Calculations on the aqueous cleavage of the Si-O bond of Si(OH)3-OH by HF (6 further explicit waters, etchant at 1 mol/L, associative path) with ωB97M-V/C-PCM//B3LYP-D4 (remark: this method missed its lab check) yield a Gibbs energy of the reactant complex relative to the separated reactants (25 °C) of 15.1 kJ/mol, a Gibbs energy of the first transition state relative to the separated reactants (Si-F forms, 25 °C) of 62.9 kJ/mol, a Gibbs energy of the first intermediate relative to the separated reactants (adduct, 25 °C) of 44.1 kJ/mol, a Gibbs energy of the second intermediate relative to the separated reactants (adduct, 25 °C) of 21.4 kJ/mol, a Gibbs energy of the third transition state relative to the separated reactants (Si-O breaks, 25 °C) of 27.9 kJ/mol and a Gibbs energy of the product complex relative to the separated reactants (25 °C) of -5.1 kJ/mol.

With r²SCAN+rVV10 on rescaled rev-vdW-DF2 geometries, we obtain for Sc in place of one Si atom 0.4 Å below the Si-terminated ZrSi2(021) surface (axes c < a < b) (remark: the same calculation in rev-vdW-DF2 missed its lab check on pure metals; run without spin, though it may be magnetic) a substitution energy (Sc taken from solid Sc, Si returned to solid Si) of 0.44 eV and a segregation energy (from the like site 5.3 Å deep, negative if this site is favored) of -1.12 eV.